[r2SCAN meta-GGA] CaRu2Si2 (space group I4/mmm, #139) (remark: metallic, and in good metals electrons carry most of the heat): K/G = 1.69, speed of longitudinal sound waves = 6.18 km/s, vt = 3.55 km/s, average speed of sound = 3.94 km/s, ΘD = 458 K, minimal lattice thermal conductivity (k_min) = 1.1 W/(m·K)
[r2SCAN meta-GGA] RuPd8 (space group I4/mmm, #139): Ru 4d contribution to N(EF) in states per eV per Ru atom = 0.64, Pd 4d contribution to N(EF) in states per eV per Pd atom = 0.87